Simulation summary

formula  case  functional  remark  result
gaseous ScI  name: scandium monoiodide  ωB97M-V without VV10//ωB97X-D3(BJ)  a ground state's spin is unsure  dipole moment 4.16 D
gaseous Ta(NtBu)H  name: (tert-butylimido)hydridotantalum  ωB97M-V without VV10//ωB97X-D3(BJ)  a ground state's spin is unsure; spin-contaminated; lacks the spin-orbit correction  dipole moment 1.00 D
isolated neutral Kr–Pb diatomic system  lowest state found, a positive value means Pb is the positive end of the dipole  scalar-relativistic r2SCAN  -  dipole moment (1.4 Å apart) -4.54 D; dipole moment (1.5 Å apart) -4.69 D; dipole moment (1.6 Å apart) -4.71 D; dipole moment (1.8 Å apart) -4.44 D; dipole moment (2 Å apart) -3.91 D; dipole moment (2.2 Å apart) -3.29 D
gaseous WF6  -  PBE0-D3(BJ)  -  dipole moment 0.01 D; HOMO energy -12.77 eV; calculated HOMO-LUMO gap 8.29 eV; zero-point energy 38.1 kJ/mol; standard entropy at 298 K 353 J/(mol K)
isolated neutral Nb–Re diatomic system  lowest state found, a positive value means Re is the positive end of the dipole  scalar-relativistic r2SCAN  -  dipole moment (0.8 Å apart) -0.23 D; dipole moment (0.9 Å apart) -1.23 D; dipole moment (1 Å apart) -1.60 D; dipole moment (1.1 Å apart) -1.71 D; dipole moment (1.2 Å apart) -1.75 D; dipole moment (1.3 Å apart) -1.84 D
isolated neutral As–Zr diatomic system  lowest state found, a positive value means Zr is the positive end of the dipole  scalar-relativistic r2SCAN  -  dipole moment (0.7 Å apart) 3.32 D; dipole moment (0.8 Å apart) 3.48 D; dipole moment (0.9 Å apart) 3.40 D; dipole moment (1 Å apart) 3.17 D; dipole moment (1.1 Å apart) 0.77 D; dipole moment (1.2 Å apart) 1.31 D
gaseous Zr(OMe)3(OtBu)  -  PBE0-D3(BJ)  -  dipole moment 0.26 D; HOMO energy -7.48 eV; calculated HOMO-LUMO gap 7.17 eV; zero-point energy 653.9 kJ/mol; standard entropy at 298 K 612 J/(mol K); harmonic wavenumber of the strongest infrared band 1214 cm-1
gaseous Ti(OMe)3(OiPr)  -  PBE0-D3(BJ)  -  dipole moment 0.32 D; HOMO energy -7.59 eV; calculated HOMO-LUMO gap 7.05 eV; zero-point energy 585.3 kJ/mol; standard entropy at 298 K 580 J/(mol K); harmonic wavenumber of the strongest infrared band 1191 cm-1